First-principles data

1. Zr2NiGa3 in Cm: r²SCAN shear modulus 75.8 GPa, Young's modulus 191 GPa, Poisson ratio 0.26, density 7.52 g/cm³, hydrostatic bulk modulus 133 GPa, universal anisotropy index 0.26
2. Zr3NiIr2Zn2In in Amm2: r²SCAN states at the Fermi level 0.60 per eV per atom